When the ZrNi3Y4O14(11-20) surface (#166) (no spin) is calculated with r2SCAN+U, the surface energy σ is 1.95 J m-2.